Simulation summary

## germanium (Ge), interstitial silicon atom, neutral
DFT-PBEsol results
remark: from a small supercell, whose images affect the defect strongly
dNN(Si–Ge): 2.41 Å
Si–Ge distance to the 2nd nearest Ge atom: 2.56 Å
distance from Si to each of its 3rd to 4th closest Ge neighbors: 2.59 Å
d(Si–Ge) for the 5th–7th nearest Ge atoms: 2.97 Å